{"compound": "Tl₂Sn₃Se₃Cl₂", "space_group": "Imm2", "method": "rev-vdW-DF2", "ΔH_f [eV/atom]": -0.7}
{"compound": "silver bromide AgBr₂", "space_group": "C2/m", "method": "DFT (LDA)", "ΔH_f [eV/atom]": -0.2}
{"compound": "palladium sulfide PdS", "space_group": "P4₂/mmc", "method": "r2SCAN+rVV10", "ΔH_f [eV/atom]": -0.4, "measured": "PdS (P42/m): formation enthalpy -75 kJ/mol"}
{"compound": "NbBS", "space_group": "P-3m1", "method": "r2SCAN+rVV10", "ΔH_f [eV/atom]": -1.1}
{"compound": "BiInSe3", "space_group": "R3m", "method": "r2SCAN+rVV10", "ΔH_f [eV/atom]": -0.5}
{"compound": "BaAg intermetallic", "space_group": "Pnma", "method": "DFT-r2SCAN", "ΔH_f [eV/atom]": -0.3}
{"compound": "yttrium iron ruthenium boride YFeRuB₂", "space_group": "Fdd2", "method": "DFT-r2SCAN", "ΔH_f [eV/atom]": -0.4}
{"compound": "titanium rhenium ruthenium antimonide TiReRuSb", "space_group": "P4/nmm", "method": "r2SCAN+rVV10", "ΔH_f [eV/atom]": -0.3}
{"compound": "Zr₅Ge₃B", "space_group": "C2/m", "method": "DFT-r2SCAN", "ΔH_f [eV/atom]": -0.8}
{"compound": "BeC2N3Te", "space_group": "C2/m", "method": "r2SCAN+rVV10", "ΔH_f [eV/atom]": 0.1}
{"compound": "lithium mercury selenide Li₃HgSe", "space_group": "P4/nmm", "method": "r2SCAN+rVV10", "ΔH_f [eV/atom]": -0.9}
{"compound": "DyCu₂S₂I", "space_group": "P-3m1", "method": "DFT-r2SCAN", "ΔH_f [eV/atom]": -1.0}
{"compound": "lithium manganese fluoride Li₂MnF₅", "space_group": "C2/c", "method": "r2SCAN+U", "ΔH_f [eV/atom]": -3.0}
{"compound": "Ge₂(BO₃)Br", "space_group": "P321", "method": "r2SCAN+rVV10", "ΔH_f [eV/atom]": -1.5}
{"compound": "zirconium bismuth antimonide Zr₅Bi₃Sb", "space_group": "P6₃/mcm", "method": "DFT-r2SCAN", "ΔH_f [eV/atom]": -0.5}
{"compound": "KSO2Cl", "space_group": "P21", "method": "DFT-r2SCAN", "ΔH_f [eV/atom]": -1.5}
{"compound": "rubidium gallium chromium oxide RbGaCr₂O₈", "space_group": "C2/m", "method": "DFT-r2SCAN", "ΔH_f [eV/atom]": -2.0}
{"compound": "lanthanum zirconium tantalum oxide LaZrTaO₆", "space_group": "P321", "method": "DFT-r2SCAN", "ΔH_f [eV/atom]": -3.6}
{"compound": "NiGeSe", "space_group": "Pmn2₁", "method": "DFT-r2SCAN", "ΔH_f [eV/atom]": -0.3}
{"compound": "titanium molybdenum carbide TiMoC₂", "space_group": "R3m", "method": "DFT-r2SCAN", "ΔH_f [eV/atom]": -0.6}
{"compound": "cobalt nickel silicide Co₂NiSi₆", "space_group": "P-3m1", "method": "DFT-r2SCAN", "ΔH_f [eV/atom]": -0.4}
{"compound": "arsenolite (As4O6)", "space_group": "Fd-3m", "method": "r2SCAN+D4", "ΔH_f [eV/atom]": -1.3, "measured": "formation enthalpy -1313.9 kJ/mol (cubic, 298 K)"}
{"compound": "Zn₄SbTe₂Br", "space_group": "I-4", "method": "r2SCAN+rVV10", "ΔH_f [eV/atom]": -0.4}
{"compound": "KCuP₂Se₅", "space_group": "P2₁/c", "method": "r2SCAN+rVV10", "ΔH_f [eV/atom]": -0.4}
{"compound": "tetradymite (Bi₂Te₂S)", "space_group": "R-3m", "method": "r2SCAN+D4", "ΔH_f [eV/atom]": -0.3}
{"compound": "hafnium iridium germanide HfIrGe", "space_group": "Pnma", "method": "DFT-r2SCAN", "ΔH_f [eV/atom]": -0.9}
{"compound": "Ir3Si", "space_group": "I4/mcm", "method": "DFT-r2SCAN", "ΔH_f [eV/atom]": -0.4, "measured": "formation enthalpy -36.7 kcal/mol (298 K)"}
{"compound": "NO₃Br", "space_group": "P2₁", "method": "r2SCAN+D4", "ΔH_f [eV/atom]": -0.1}
{"compound": "RbKSiO3", "space_group": "P21", "method": "DFT-r2SCAN", "ΔH_f [eV/atom]": -2.5}
{"compound": "RbCuF6", "space_group": "R-3", "method": "DFT-r2SCAN", "ΔH_f [eV/atom]": -1.6}
{"compound": "platinum tantalum telluride PtTaTe₅", "space_group": "Cmcm", "method": "r2SCAN+rVV10", "ΔH_f [eV/atom]": -0.4}
{"compound": "Mg2AuGa3", "space_group": "P63/mmc", "method": "DFT-r2SCAN", "ΔH_f [eV/atom]": -0.2}